Calculated properties

At the r2SCAN level, monoclinic ordered ZrSi0.5Ge1.5 in Cm (remark: doubtful: it includes the strain energy of another functional's geometry) shows a mixing energy relative to ZrGe2 and ZrSi2 in the Cmcm structure of 10.72 meV per atom.
At the PBE level, monoclinic ordered ZrSi1.5Ge0.5 in Pm (remark: doubtful: it includes the strain energy of another functional's geometry) shows a mixing energy relative to ZrGe2 and ZrSi2 in the Cmcm structure of 5.264 meV per atom.